Formula, Space group, Functional, Result
orthorhombic Ca₂PdZn₅, No. 63, r²SCAN, ε2^inter(3 eV) 6.2; ε2^inter(5 eV) 3.8
monoclinic CaY₅Te₆, No. 12, r2SCAN+rVV10, ε2^inter(3 eV) 1.6; ε2^inter(5 eV) 8.6
Mg2Ag8Ga, C2/m, r²SCAN, ε2^inter(0.5 eV) 116; ε2^inter(0.75 eV) 56; ε2^inter(1 eV) 26; ε2^inter(1.25 eV) 14; ε2^inter(1.5 eV) 9.4; ε2^inter(2 eV) 6.2
Hf2IrGe, P21/m, r²SCAN, ε2^inter(3 eV) 13; ε2^inter(5 eV) 12
monoclinic Nb₂W₂Mo₃, No. 12, r²SCAN, ε2^inter(0.5 eV) 60; ε2^inter(0.75 eV) 36; ε2^inter(1 eV) 36; ε2^inter(1.25 eV) 34; ε2^inter(1.5 eV) 30; ε2^inter(2 eV) 25
V5Mo2Ir, I4/mmm, r²SCAN, ε2^inter(0.5 eV) 76; ε2^inter(0.75 eV) 62; ε2^inter(1 eV) 56; ε2^inter(1.25 eV) 44; ε2^inter(1.5 eV) 39; ε2^inter(2 eV) 31
Ag7Au3Al, P3m1, r²SCAN, ε2^inter(0.5 eV) 153; ε2^inter(0.75 eV) 64; ε2^inter(1 eV) 46; ε2^inter(1.25 eV) 25; ε2^inter(1.5 eV) 14; ε2^inter(2 eV) 6.3
orthorhombic Ni₂SnAs, No. 59, r²SCAN, ε2^inter(3 eV) 12; ε2^inter(5 eV) 8.5
Ta2WMo, Fm-3m, r²SCAN, ε2^inter(3 eV) 18; ε2^inter(5 eV) 21
orthorhombic YCuZn₂, No. 63, r²SCAN, ε2^inter(3 eV) 13; ε2^inter(5 eV) 6.2
tetragonal Sc₃RuZn₂, No. 123, r²SCAN, ε2^inter(0.5 eV) 8.7; ε2^inter(0.75 eV) 5.1; ε2^inter(1 eV) 7.5; ε2^inter(1.25 eV) 15; ε2^inter(1.5 eV) 14; ε2^inter(2 eV) 17
tetragonal Ca₂Zn₃InAl₄, No. 115, r²SCAN, ε2^inter(3 eV) 23; ε2^inter(5 eV) 4.7
orthorhombic La₂GaBi, No. 63, r2SCAN+rVV10, ε2^inter(3 eV) 11; ε2^inter(5 eV) 9.6
orthorhombic Ca₂Zn₃Ga₅, No. 72, r²SCAN, ε2^inter(0.5 eV) 35; ε2^inter(0.75 eV) 22; ε2^inter(1 eV) 19; ε2^inter(1.25 eV) 14; ε2^inter(1.5 eV) 21; ε2^inter(2 eV) 27
rhombohedral SrPtSi₂, No. 166, r²SCAN, ε2^inter(3 eV) 5.9; ε2^inter(5 eV) 8.4
Hf2ZnIn, P4/mmm, r²SCAN, ε2^inter(3 eV) 15; ε2^inter(5 eV) 11
tetragonal Ba₃YMg₄, No. 123, r²SCAN, ε2^inter(3 eV) 7.5; ε2^inter(5 eV) 2.7
rhombohedral BiPt₄Te₈, No. 166, r2SCAN+rVV10, ε2^inter(0.5 eV) 58; ε2^inter(0.75 eV) 38; ε2^inter(1 eV) 22; ε2^inter(1.25 eV) 21; ε2^inter(1.5 eV) 25; ε2^inter(2 eV) 20
tetragonal Co₄Pd₃, No. 139, r²SCAN, ε2^inter(0.5 eV) 90; ε2^inter(0.75 eV) 66; ε2^inter(1 eV) 49; ε2^inter(1.25 eV) 42; ε2^inter(1.5 eV) 38; ε2^inter(2 eV) 19
orthorhombic Ni₂Pd₄P₃, No. 38, r²SCAN, ε2^inter(0.5 eV) 52; ε2^inter(0.75 eV) 28; ε2^inter(1 eV) 23; ε2^inter(1.25 eV) 24; ε2^inter(1.5 eV) 21; ε2^inter(2 eV) 18
tetragonal Sc₅SiSe₄, No. 87, r²SCAN, ε2^inter(0.5 eV) 19; ε2^inter(0.75 eV) 8.7; ε2^inter(1 eV) 5.2; ε2^inter(1.25 eV) 3.6; ε2^inter(1.5 eV) 3.6; ε2^inter(2 eV) 5.8
tetragonal ScNiGaN, No. 129, r²SCAN, ε2^inter(3 eV) 9.8; ε2^inter(5 eV) 6.9
MgPt3In2, P2/m, r²SCAN, ε2^inter(3 eV) 11; ε2^inter(5 eV) 7.3
tetragonal Y₂Cu₄Ge₃Si, No. 115, r²SCAN, ε2^inter(3 eV) 14; ε2^inter(5 eV) 8.9
PuGa2, P6/mmm, r²SCAN, ε2^inter(3 eV) 18; ε2^inter(5 eV) 9.2
monoclinic NbPtSe₄, No. 8, r2SCAN+rVV10, ε2^inter(3 eV) 14; ε2^inter(5 eV) 10
YMg2Pd4Zn, R-3m, r²SCAN, ε2^inter(0.5 eV) 65; ε2^inter(0.75 eV) 28; ε2^inter(1 eV) 19; ε2^inter(1.25 eV) 16; ε2^inter(1.5 eV) 15; ε2^inter(2 eV) 12
AcMgZn2In, I-4m2, r²SCAN, ε2^inter(3 eV) 18; ε2^inter(5 eV) 4.0
tetragonal Hf₈In, No. 139, r²SCAN, ε2^inter(3 eV) 13; ε2^inter(5 eV) 9.0
trigonal La₂Pt₄GaAl, No. 164, r²SCAN, ε2^inter(0.5 eV) 72; ε2^inter(0.75 eV) 50; ε2^inter(1 eV) 32; ε2^inter(1.25 eV) 25; ε2^inter(1.5 eV) 15; ε2^inter(2 eV) 9.3
ZrIrAl5, P4/mmm, r²SCAN, ε2^inter(3 eV) 13; ε2^inter(5 eV) 10
monoclinic Y₄Ni₃C₅, No. 12, r²SCAN, ε2^inter(3 eV) 8.8; ε2^inter(5 eV) 6.0